First-principles data

When GGG (Gd3Ga5O12) is calculated with GGA-PBE (remark: in its own antiferromagnetic order), the total magnetic moment per atom is 0.00 μB/atom. When Cs-I is calculated with revPBE+D3, the total magnetic moment per atom is 0.00 μB/atom.